Ge3Pb3C2 (R3m) was studied in BEEF-vdW, where its computed band gap Eg equals 0.0 eV. BaZnPH (P3m1) was studied in AM05, where its computed band gap Eg equals 1.2 eV. ordered Mg0.25Cd0.25Zn0.5S (Amm2) was studied in r2SCAN+D3(BJ)-ATM, where its computed band gap Eg equals 2.5 eV. Within OFR2, WRu5Al4 (P4/mmm) is found to have a computed band gap Eg of 0.0 eV. KNaLiAsS4 (I-4) was studied in optPBE-vdW, where its computed band gap Eg equals 1.9 eV. Within HSEsol, Zr2HfN (P63/mmc) (on the lattice of Zr2TiN) is found to have a computed band gap Eg of 0.0 eV. In5GaN6 (P31m) was studied in HSE12+SOC, where its computed band gap Eg equals 1.4 eV. CaSn3Se4 (Cmmm) was studied in HSE06, where its computed band gap Eg equals 0.0 eV. In2GaAlP3Bi (Cm) was studied in PBE0, where its computed band gap Eg equals 1.1 eV. Within DSH+SOC, PbLaLiSeTe2 (Cmcm) is found to have a computed band gap Eg of 1.6 eV. Within GW (G0W0@r2SCAN), ordered BiPTe2I1.5Br0.5 (Cm) is found to have a computed band gap Eg of 1.1 eV. Within GW (G0W0@HSE06), Rb2CuAuC4 (Pmmm) is found to have a computed band gap Eg of 3.8 eV. Within HSE06, ordered Zr0.5Ti0.5Al3 (P-6m2) is found to have a computed band gap Eg of 0.0 eV. Within HSEsol+SOC, Sr2Zn3 (P-3m1) is found to have a computed band gap Eg of 0.0 eV. In4P3N (R3m) was studied in optB88-vdW, where its computed band gap Eg equals 0.0 eV. ordered K0.5Rb0.5AlSi (P4mm) was studied in TASK, where its computed band gap Eg equals 0.0 eV. ordered Hf1.5Zr0.5S (P-3m1) was studied in optPBE-vdW, where its computed band gap Eg equals 0.0 eV. Cs5CuSb2 (R-3m) was studied in LDA, where its computed band gap Eg equals 0.6 eV. ordered Zr0.25Ti0.75S2 (R-3m) was studied in HSE12s, where its computed band gap Eg equals 0.9 eV. TaV2N3 (R32) (constrained to the TaW2N3 lattice) was studied in MS-B86bl, where its computed band gap Eg equals 0.0 eV. Within r2SCAN+SOC, ScPt2Al3 (P6/mmm) (constrained to the YPt2Al3 lattice) is found to have a computed band gap Eg of 0.0 eV. AlB2P2As (I-4m2) was studied in revM11, where its computed band gap Eg equals 5.7 eV. ordered In0.5Al0.5As0.5Sb0.5 (Pmm2) ([010] axis strained uniaxially by +1.2%) was studied in HSE06, where its computed band gap Eg equals 0.7 eV. Rb2PbCd2Se4 (C2/m) (+3% uniaxial strain along [010]) was studied in PBEsol, where its computed band gap Eg equals 1.2 eV.